## Cr4ScTa (F-43m, cubic), Ti(Sc) defect, 1/4 substitution
r2SCAN+SOC results
substitution energy E_sub: -0.77 eV

## Cl6Cs2Th (Fm-3m, cubic), K(Cs) defect, 1/8 substitution
r2SCAN+D3(BJ)-ATM results
substitution energy E_sub: 0.55 eV

## In3Pt7 (P-1, triclinic), Au(Pt) defect (site 1 of 4), 1/21 substitution
optPBE-vdW results
remark: doubtful: it includes the strain energy of another functional's geometry
substitution energy E_sub: 0.35 eV

## Mo2NbSe2Te4 (P3m1, trigonal), Sb(Te) defect (site 3 of 4), 1/16 substitution
r2SCAN+rVV10 results
substitution energy E_sub: 1.25 eV

## L12 NbRu3, Ta(Nb) defect, 1/8 substitution
DFT-r2SCAN results
substitution energy E_sub: -0.21 eV

## MgNi2Si2 (I4/mmm, tetragonal), Zn(Si) defect, 1/10 substitution
DFT-PBEsol results
substitution energy E_sub: 1.05 eV

## Cl6In2NaSc (R3, rhombohedral), Hg(In) defect (site 2 of 2), 1/8 substitution
DFT-r2SCAN results
substitution energy E_sub: 1.68 eV

## L12 GeNi3, Ru(Ge) defect, 1/8 substitution
r2SCAN+rVV10 results
substitution energy E_sub: 2.16 eV

## D024 Pt3Ti (P63/mmc, hexagonal), In(Ti) defect (site 1 of 2), 1/8 substitution
DFT-HSE06 results
remark: doubtful: it includes the strain energy of another functional's geometry
substitution energy E_sub: 2.37 eV

## Ca8Sb5Te (I-4, tetragonal), As(Sb) defect (site 1 of 2), 1/10 substitution
PET-OMat-S (machine-learned potential) results
substitution energy E_sub: -0.19 eV

## As3Ba2Cd2 (C2/m, monoclinic), Al(Cd) defect (site 2 of 2), 1/12 substitution
DFT-HSE06 results
substitution energy E_sub: 0.25 eV

## barium disilicide (P6/mmm, hexagonal), Ca(Ba) defect, 1/12 substitution
N12 results
substitution energy E_sub: 0.44 eV

## Zr6C2NSe3 (C2/m), P substituting for Se (site 1 of 2), 1 in 9
DFT-PBEsol results
substitution energy E_sub: 0.22 eV

## beta-AuTi3, Ta(Au) defect, 1/8 substitution
PET-OMAD-S (machine-learned potential) results
substitution energy E_sub: 1.77 eV

## Ti2RhC (R-3m), B substituting for C, 1 in 7
DFT-PBEsol results
substitution energy E_sub: 1.37 eV

## rock-salt ScS (Fm-3m), C substituting for S, 1 in 16
DFT-PBEsol results
substitution energy E_sub: 2.10 eV

## CdZn2S3 (P63mc), Mg substituting for Zn (site 2 of 2), 1 in 16
PET-OMat-S (machine-learned potential) results
substitution energy E_sub: -1.22 eV

## CN3NbW3 (Cm, monoclinic), Mo(W) defect (next to 1 C and 5 N), 1/9 substitution
DFT-HSE06 results
remark: doubtful: it includes the strain energy of another functional's geometry
substitution energy E_sub: -0.42 eV

## AsHfPTi (P-6m2, hexagonal), Sc(Hf) defect, 1/8 substitution
PET-MAD-S 1.6 (machine-learned potential) results
substitution energy E_sub: -0.52 eV

## MgSc2Zr (P4/mmm, tetragonal), Ti(Zr) defect, 1/8 substitution
PET-MAD-S 1.6 (machine-learned potential) results
substitution energy E_sub: 0.35 eV

## Hf6Zr2CN7 (Pmmm), O substituting for N (site 5 of 5), 1 in 14
DFT-r2SCAN results
substitution energy E_sub: -1.02 eV

## La2Ir4Sn3Sb (C222), Ba substituting for La, 1 in 6
DFT-PBEsol results
substitution energy E_sub: 0.91 eV

## Hf2MoZn2 (Cmmm, orthorhombic), Ti(Mo) defect, 1/7 substitution
DFT-r2SCAN results
substitution energy E_sub: -0.04 eV

## niobium monosulfide (P-3m1, trigonal), Zr(Nb) defect, 1/18 substitution
DFT-r2SCAN results
substitution energy E_sub: -1.35 eV